Calculated properties

compound & symmetry & system & theory & remark & result \\
\hline
rhombohedral ZnInGaO$_4$ & R3m & Sb-for-Ga substitution (SbGa) & DD-RSH-CAM & the host's gap may be too wide & transition level ε(2+/0) measured from the VBM 3.95 eV; transition level ε(2+/0) measured down from the CBM 0.52 eV \\
h-BN & P6$_3$/mmc & Ta interstitial ($\mathrm{Ta_{i}}$) & HSE06 hybrid DFT & a lower state may be missing; spin-orbit coupling matters here, and is left out; less sure for a partly filled d or f shell; the host's gap may be too narrow; this method missed its lab check & transition level ε(2+/+) measured from the VBM 1.99 eV; transition level ε(2+/+) measured down from the CBM 3.52 eV; transition level ε(+/0) measured from the VBM 2.99 eV; transition level ε(+/0) measured down from the CBM 2.53 eV; transition level ε(0/-) measured from the VBM 4.66 eV; transition level ε(0/-) measured down from the CBM 0.85 eV \\
wurtzite AlN & P63mc & Mn on Al's site, in its lowest form at each charge & r2SCAN meta-GGA & not checked against measurements & transition level ε(+/0) measured from the VBM 1.22 eV; linear pressure coefficient of ε(+1/0) − E$_{VBM}$ 11 meV/GPa; d[E$_C$ − ε(+1/0)]/dP 31 meV/GPa \\
α-Al2O3 & R-3c & Ca on Al's site, in its lowest form at each charge & DD-r2SCAN & not checked against measurements & transition level ε(0/-) measured from the VBM 1.93 eV; linear pressure coefficient of ε(0/-1) − E$_{VBM}$ 0 meV/GPa; d[E$_C$ − ε(0/-1)]/dP 50 meV/GPa \\
Fe atom at an interstitial site inside a suspended 2H-WSe$_2$ monolayer & - & - & r2SCAN+rVV10 & the same atoms are lower as another defect; such values missed their lab check & transition level ε(2+/+) measured from the VBM -0.56 eV; transition level ε(2+/+) measured down from the CBM 2.26 eV; ε(+2/+1) − E$_{vac}$ -5.90 eV; transition level ε(+/0) measured from the VBM 0.55 eV; transition level ε(+/0) measured down from the CBM 1.15 eV; ε(+1/0) − E$_{vac}$ -4.80 eV \\
monoclinic ordered Hf$_{0.5}$Zr$_{0.5}$O$_2$ & Pc & O vacancy (VO), ordered alloy, lowest-energy configuration for each charge state & DD-r2SCAN & its two charges lie on unlike sites or axes; not checked against measurements & transition level ε(+/0) measured from the VBM 4.29 eV; linear pressure coefficient of ε(+1/0) − E$_{VBM}$ -5 meV/GPa; d[E$_C$ − ε(+1/0)]/dP 19 meV/GPa \\
tetragonal ordered Ge$_{0.25}$Si$_{0.75}$ & P$\bar{4}$m2 & N interstitial ($\mathrm{N_{i}}$), ordered alloy & HSE06 hybrid DFT & a lower state may be missing; this method missed its lab check & transition level ε(+/0) measured from the VBM 0.13 eV; transition level ε(+/0) measured down from the CBM 0.79 eV; transition level ε(0/-) measured from the VBM 0.77 eV; transition level ε(0/-) measured down from the CBM 0.16 eV \\
zinc-blende Si$_{0.5}$Ge$_{0.5}$ & F$\bar{4}$3m & Pd-for-Si substitution (PdSi), ordered-alloy cell, N↑ − N↓ equivalent to 1 μB with defect charge +1 and 0 μB with defect charge 0 & r2SCAN meta-GGA & the same atoms are lower as another defect; the spin is unsure; this method missed its lab check & transition level ε(+/0) measured from the VBM 0.15 eV; transition level ε(+/0) measured down from the CBM 0.63 eV \\
Te atom at an interstitial site inside a suspended 2H-MoTe$_2$ monolayer & - & - & r2SCAN+rVV10 & such values missed their lab check & transition level ε(2+/+) measured from the VBM -0.28 eV; transition level ε(2+/+) measured down from the CBM 1.45 eV; ε(+2/+1) − E$_{vac}$ -5.35 eV \\
bismuth ad-atom on a free-standing GaS sheet one layer thick & - & - & rev-vdW-DF2 & such values missed their lab check & transition level ε(2+/+) measured from the VBM -0.67 eV; transition level ε(2+/+) measured down from the CBM 3.10 eV; ε(+2/+1) − E$_{vac}$ -7.12 eV; transition level ε(+/0) measured from the VBM 1.06 eV; transition level ε(+/0) measured down from the CBM 1.37 eV; ε(+1/0) − E$_{vac}$ -5.39 eV \\
rutile (TiO$_2$) & - & Ru interstitial ($\mathrm{Ru_{i}}$) & r2SCAN with HSE06 band edges + a polaron self-interaction correction & a lower state may be missing; less sure for a partly filled d or f shell; the host's gap is unsure & transition level ε(2+/+) measured from the VBM 3.27 eV; transition level ε(2+/+) measured down from the CBM 0.11 eV \\
2H-MoSe$_2$ & - & Ge-for-Se substitution (GeSe) & G0W0 from r2SCAN + r2SCAN+rVV10 relaxation energies & not converged with the cell's size; not checked against measurements & transition level ε(-/2-) measured from the VBM 1.10 eV \\